First-principles data

Compound; Symmetry; System; Method; Remark; Result
triclinic As7 Mg4 Sb1; P1; -; MS2; -; formation energy -0.32 eV per atom
tetragonal gallium aluminum phosphide (Ga3AlP4); P-4m2; (001) plane strained biaxially by -1.5%; DD-r2SCANH; -; calculated smallest direct gap 2.430 eV
orthorhombic As3 B1 Ga3 N1; Amm2; -; DFT-PBEsol; -; bulk modulus 98 GPa
trigonal strontium gallium phosphide (SrGaP); P3m1; -; DFT-PBEsol; without LO-TO splitting; highest zone-center phonon frequency 257 cm⁻¹
kesterite Ag2ZnSnS4; -; pressure: 2 GPa; LC-ωPBE; -; calculated smallest direct gap 6.795 eV
Pd2AuAl3; P4/mmm; -; DFT-r2SCAN; -; "density 9.188 g/cm³; mean distance to the nearest neighbour 2.655 Å; lattice constant a 3.095 Å; lattice constant c 9.259 Å; mean distance from the Au site to its 8 nearest neighbours 2.744 Å"
L21 CrCo2Al; -; (001) plane strained biaxially by +1%; PET-OMat-S (machine-learned potential); -; volume 11.7 Å³ per atom
monoclinic C2 N2 Ni1 S1 Se1; Cm; ε = +3% along [010], all other strain components zero; rVV10; without LO-TO splitting; highest zone-center phonon frequency 2105 cm⁻¹
monoclinic calcium gold oxide (CaAuO2); C2/m; -; DFT-r2SCAN; -; formation energy -1.74 eV per atom
orthorhombic Ge1 Si1 Zr2; Pmn21; -; HSE03; -; calculated band gap 0.00 eV
rhombohedral Hg5 Se4 Te1; R3m; -; vdW-DF-cx; -; volume 30.5 Å³ per atom
monoclinic rubidium indium gallium sulfide (Rb2InGaS4); P2/m; -; DFT-PBEsol; doubtful; hole mass (harmonic mean over directions) 0.815 m_e
SrSnO3; C2/m; on the lattice of CaSnO3; DFT-r2SCAN; -; "mean distance to the nearest neighbour 2.054 Å; mean distance from the Sr site to its 6 nearest neighbours 2.458 Å"
monoclinic silver titanium chromium sulfide (Ag2TiCrS4); P2/m; -; mBEEF; -; "density of states within about 0.2 eV of the Fermi level 0.131 states/eV per atom; spin polarisation near the Fermi level 99.78 %; largest spin moment on one atom 3.106 μB"
hexagonal Ge1 Na1 Sb1; P63mc; -; PET-OMat-S (machine-learned potential); -; formation energy -0.19 eV per atom
TiMn2Ga; Fm-3m; +2.4% biaxial strain in the (001) plane; DFT-r2SCAN; doubtful; volume 14.6 Å³ per atom